Simulation summary

Crystal & Symmetry & Case & Method & Remark & Result \\
\hline
rutile SnO2 & P42/mnm & Ni on Sn's site, charge +1, spin 1/2, about C2v symmetry, nucleus: Sn with 6 O at 2.02 to 2.30 Å, 2.3 Å from the atom with the most spin, mean of 2 alike & PBEsol on HSE06 geometries & the isotropic part lacks core polarization & a_iso(¹¹⁹Sn) 92.0 MHz; A_dip(¹¹⁹Sn) (A∥ = A_iso + 2A_dip) 2.99 MHz \\
thermal Ir ALD (Ir(C2H4)2(acac) + B2H6) on Ir(211) & - & doses: 10 Pa for 2 s then 100 Pa for 10 s, with 5 s purges, acac: acetylacetonate & a mean-field microkinetic model on optB88-vdW//rev-vdW-DF2 (worse than guessing on published processes) & this model missed its lab check; every site acts as a step edge in the model; the model has no sink for the precursor's carbon, so any that stays limits growth; saturation is unsure, as dense layers rebuild the surface; no growth of Ir, with solid B13C2 favoured; that may be false, as this functional puts deposition too far uphill & net growth per cycle (GPC) of Ir at 100 °C 0.00 atoms/nm² \\
bare α-Al2O3(1-102) & - & ordered monolayer of the amine C18H39N (R-NH2 → RNH2*, R = octadecyl), 4.11 molecules per nm², 1 per cell & rev-vdW-DF2 & not checked against measurements & energy change per molecule on reaction of the gas with the uncoated surface (negative if energy is released) -3.22 eV; ΔE_rxn per unit area (vs uncoated surface + gas, negative if exothermic) -13.2 eV/nm² \\
regular Si atom (as a self-trapping site) near the interface of La-doped HfO2/SiO2 on Si(001) & - & 0.3 Å into the amorphous HfO2 from interface 3, the second interface of SiO2 with HfO2, at a site bonded to 5 O, Fermi level at the VBM of Si & r2SCAN & one site in one model; a lower state of another sort isn't counted; not checked against measurements & ΔE_f for charge 0 relative to the neutral site as built 0.00 eV \\
bare Ge(100), with buckled dimers (p(2×2)) & - & surface Ge atom (bonded to 3 Ge, and to S of the adsorbate; 0.7 Å below the adsorbate-free surface's top heavy atom) beside intact adsorbed MeSH, coverage 0.78 per nm² & r²SCAN ΔSCF on r²SCAN+rVV10 geometries & its lab check passed, but had no case like this; a 3p hole stands in for the 3d one & E_B(Ge 3d5/2) (adsorbate-free surface E_vac = 0, calibrated to one experimental line) 34.11 eV; Ge 3d5/2 chemical shift referenced to the substrate's own Ge 3d5/2 line 0.31 eV; initial-state term of ΔE_B(Ge 3d5/2) relative to the substrate line 0.22 eV; final-state term of ΔE_B(Ge 3d5/2) relative to the substrate peak 0.09 eV \\
monoclinic HfO2 & P2_1/c, no. 14 & C at the O position adjacent to Nb at the Hf position, charge -2, spin 1/2, on the O site with 4 Hf at a mean 2.20 Å, about C1 symmetry, nucleus: Hf with 6 O at 2.08 to 2.29 Å and 1 C at 2.17 Å, 3.88 Å from the atom with the most spin & r²SCAN on HSE06 geometries & hardly checked against measurements for such a metal; the isotropic part lacks core polarization & isotropic hyperfine coupling constant of ¹⁷⁷Hf 10.3 MHz; axial part (A∥ − A_iso)/2 of the ¹⁷⁷Hf hyperfine tensor 0.65 MHz \\
V2AlC & P63/mmc & Sc on V's site & optB86b-vdW on r²SCAN geometries & not checked against measurements & Sc impurity formation energy, referenced to bulk Sc and bulk V 0.41 eV \\
Ru(0001) (clean) & - & band of the Ru-C stretch of C bonded to O and Ru (one mode per cell) at the reacting site after the step CoCp(CO)2 → Co(C5H5)(CO)* + CO*, slab model with a cell area of 1.0 nm² & r²SCAN+rVV10 & such values missed their lab check in r2SCAN+rVV10; the product may have lower forms & vibrational frequency in the harmonic approximation 494 cm-1; vibrational wavenumber in the harmonic approximation with hydrogen exchanged for deuterium 494 cm-1 \\
GaN with 33.3% cation-site Gd doping in the layered-hexagonal (h-BN-type) phase, layers held planar & - & Ga32Gd16N48 SQS supercell, one configuration, coherent with wurtzite (0001) at -1% biaxial strain & r²SCAN+rVV10 & not checked against measurements & energy relative to the wz film 388.8 meV per formula unit \\
clean (10-10)-oriented AlN surface & - & N atom (bonded to 2 C and Si, and to Al of the surface) of intact adsorbed SiH3(NiPr2), surface coverage 1.08 nm⁻² & PBEsol ΔSCF on r²SCAN+rVV10 geometries & not checked against measurements; at best metastable, as a reacted form is lower & N 1s BE shift from the gas-phase SiH3(NiPr2) value for N with bonds to 2 C and Si 1.10 eV \\
Tl-doped InGaZnO4 (R3m, 11.1% of Zn sites substituted, 1.4×10²¹ cm⁻³) & - & crystal with separate Ga and Zn layers, neutral dopants in a periodic supercell, undoped r2SCAN lattice parameters, without SOC & HSE06 on r²SCAN geometries & not checked against measurements & Fermi level relative to the conduction band minimum in the rigid-band model of the undoped host with the same number of electrons 1.329 eV; D(E_F) for rigid bands of the pure host at matched electron density 2e+21 per eV per cm³ \\
thermal atomic layer deposition of NiAl on Al-terminated NiAl(100) using Ni(CH2CHCH2)2 followed by Al(CH3CH(CH2)CH3)3 & - & doses: 10 Pa for 2 s then 100 Pa for 10 s, with 5 s purges & a mean-field microkinetic model on RPBE//rev-vdW-DF2 (worse than guessing on published processes) & this model missed its lab check; growth from the precursor alone may be false; the model has no sink for the precursor's carbon, so any that stays limits growth; no growth of NiAl, with solid C favoured; that may be false, as this functional puts deposition too far uphill & net growth per cycle (GPC) of Al at 200 °C 0.00 atoms/nm²; net growth per cycle (GPC) of Ni at 200 °C 0.00 atoms/nm²; net growth per cycle (GPC) of Al at 300 °C 0.00 atoms/nm²; net growth per cycle (GPC) of Ni at 300 °C 0.00 atoms/nm² \\
α-cristobalite SiO2(101) with 4.9 single silanols per nm² & - & band of the O-H stretch of hydrogen-bonded OH bonded to Si (one mode per cell) at the reacting site after the step O-HfBr3* + H2S → O-HfBr2(SH)* + HBr (earlier: HfBr4 binds at O-H and loses Br as HBr), 1.6 nm² cell & rev-vdW-DF2 & such values missed their lab check in r2SCAN+rVV10; the product may have lower forms & vibrational frequency in the harmonic approximation 3263 cm-1 \\
SiO2 on the polar planes of SiC (4H polytype) & - & O atom (bonded to 2 Si at 1.61 to 1.75 Å with an angle of 127°; 2.6 Å from the defect's centre; 0.8 Å into the amorphous SiO2 from the interface at the Si face (0001) of 4H-SiC) at a C vacancy (charge -2; 1.3 Å into the 4H-SiC from the interface at the Si face (0001) of 4H-SiC) in a stack & PBEsol ΔSCF on HSE06 geometries & atoms' shifts narrowly missed their lab check; one small model of the interface & O 1s binding energy shift with respect to the same atom without the defect -1.94 eV; O 1s ΔBE, initial-state part (with defect minus without, same atom) -1.61 eV; final-state term of ΔE_B(O 1s) relative to the same atom in the defect-free model -0.33 eV \\
amorphous Ga-Zn-O with Ga:Zn = 1:5 & - & Zn atom (bonded to 4 O at 1.93 to 2.03 Å) (the lower in coupling of 2 such), defect-free quenched configuration #3 & r2SCAN & such values missed their lab check; a learned potential made the glass & QCC C_Q for Zn-67 -17.5 MHz; electric field gradient asymmetry parameter 0.76 \\
perovskite SrTiO3 with 4 Ba for Sr and 4 Hf for Ti in 8 formula units & - & one quasi-random cell, stress-free, space group Cc, pseudocubic axes a ≤ b ≤ c & LDA & not checked against measurements & unit-cell edge length a 3.986 Å; cell parameter along the b axis 4.007 Å; c-axis lattice constant 4.007 Å; V per formula unit 64.01 Å3; average bond angle at anions shared by neighboring octahedra 168.1 deg; largest cell-angle deviation Δθ_max from 90° 0.2 deg \\
cubic Y2O3 & - & Y vacancy defect, Y site surrounded by 6 O atoms averaging 2.28 Å away, m_tot(q = +2) = 3 μB, m_tot(q = +1) = 2 μB & DD-r²SCAN & the spin is unsure; such values missed their lab check & E(q = +2, R_eq of q = +1) − E(q = +2, R_eq of q = +2) 1.33 eV; Huang–Rhys factor S for relaxation in charge state +2 from the geometry of charge state +1 34; accepting-mode phonon energy ħΩ for charge state +2, along the +2/+1 configuration coordinate 34 meV; E(q = +1, R_eq of q = +2) − E(q = +1, R_eq of q = +1) 1.40 eV; Huang–Rhys factor S for relaxation in charge state +1 from the geometry of charge state +2 34; accepting-mode phonon energy ħΩ for charge state +1, along the +2/+1 configuration coordinate 37 meV \\
single H atom bound to the Si-terminated tetragonal WSi2(112) slab already carrying 8.0 Cl adatoms per nm² & - & periodic surface cell of 1.24 square nanometres & rev-vdW-DF2 & the surface itself rearranges; the layer rearranges into a lower form than its reference; may include a further rebuilding of the surface & closest H(ads)–Si(surf) contact 1.58 Å \\
aqueous [Ru(C2O4)3]³⁻ & - & octahedral, doublet, ligand bound by 6 carboxyl O; ligand, in any protonation state: oxalate & B3LYP-D4/C-PCM with no outer waters & - & ZPE 209.5 kJ/mol; coordination number of ruthenium 6 \\
4H-SiC & - & B at the C position adjacent to a Si vacancy defect, Si on h and C on k, m = 1 μB at charge 0, m = 2 μB at charge -1, q = 0 in a metastable configuration & HSE06 & the same atoms are lower as another defect; may be a broken-symmetry spin state & E(0/-) - E_VBM 1.07 eV; E_CBM - E(0/-) 2.07 eV \\
H/Si(110) at a coverage of one H on every top-layer Si atom & - & etch step (*Si)Si(OH)3 + H2O2(g) → *Si(OH) + Si(OH)4(g) (H2O2 breaking the last Si-Si back bond; once the site has reacted with 2 H2O), lateral cell size: 1.25 nm² & RPBE//r²SCAN+rVV10 & not checked against measurements; may include the relief of strain in an etched pit & E(separated products) − E(separated reactants) -7.02 eV; reaction energy before product desorption (relative to isolated reactants) -7.00 eV; desorption energy E_des of the volatile product -0.02 eV \\
amorphous In-Ga-Zn oxide (In:Ga:Zn = 2:3:1) & - & O atom (bonded to 1 In, 2 Ga and 1 Zn; 2.77 Å from the defect) at an O vacancy holding one H (charge +1; as H on metal; the missing O was bonded to 1 In and 2 Ga; nearest metals Ga at 1.8 Å, In at 1.9 Å, Ga at 2.8 Å, Ga at 3.3 Å and Ga at 3.4 Å) & r2SCAN & such values missed their lab check; a learned potential made the glass; the sign means little, as η is near 1 & C_Q(¹⁷O) -2.53 MHz; electric field gradient asymmetry parameter 0.92 \\
MgZn3Se4 & P-43m, no. 215 & Sn at the Zn position, ordered phase of the alloy & r²SCAN with HSE06 band edges & such peaks were too low in GaN & luminescence peak if a centre of charge +2 captures an electron radiatively 0.86 eV \\
amorphous Ga-Zn-O with Ga:Zn = 1:2 & - & O atom (bonded to 1 Ga and 2 Zn; 3.13 Å from the defect) at an O vacancy (charge +2; the missing O was bonded to 1 Ga and 2 Zn; nearest metals Zn at 1.7 Å, Ga at 2.6 Å, Zn at 3.1 Å, Zn at 3.2 Å and Ga at 3.3 Å) & r2SCAN & not checked against measurements; a learned potential made the glass; without the cell's charged background, about 0.2 eV higher per unit of positive charge; with the core hole its sign may differ & initial-state chemical shift of the O 1s binding energy from its mean in the defect-free film -0.31 eV; initial-state contribution to the O 1s binding energy shift, referenced to the same atom with no defect present -0.01 eV \\